- monoclinic ZrO2 (P21/c), H(i)–F(O) center, charge +1, spin 1/2, on the O site with 3 Zr at a mean 2.09 Å, about C1 symmetry, nucleus: Zr with 7 O at 2.07 to 2.31 Å, 3.31 Å from the atom with the most spin: PBEsol on HSE06 geometries (remark: hardly checked against measurements for such a metal; this charge is never the stable one; much of the isotropic part may be the PAW potential's error; the isotropic part is numerically unsure by about 3 MHz; the orbital term is left out, and may be large; the isotropic part lacks core polarization) isotropic ⁹¹Zr HFCC 9.71 MHz
- two-atom system of uncharged Kr and Nb in free space, lowest-energy electronic solution found, head-on encounter, energy as ECM: scalar-relativistic CCSD(T) (remark: not checked against measurements) distance of closest approach r0 at E = 1 eV 2.284 angstrom, distance of closest approach r0 at E = 3 eV 2.057 angstrom, distance of closest approach r0 at E = 10 eV 1.771 angstrom, distance of closest approach r0 at E = 30 eV 1.481 angstrom, distance of closest approach r0 at E = 100 eV 1.169 angstrom, distance of closest approach r0 at E = 300 eV 0.898 angstrom